GGA-PBEsol predicts that Mo segregated to a substitutional site at the Σ5 (310)[001] STGB in fcc Cu (40-site bicrystal (narrowest width 3.6 Å, GBs 12 Å apart) with one Mo per 0.20 nm² of GB, stretched normal to the GB plane at 0 K with the lateral cell vectors frozen) (remark: not checked against measurements) has a relative change in theoretical tensile strength from the clean GB of 25.8 %.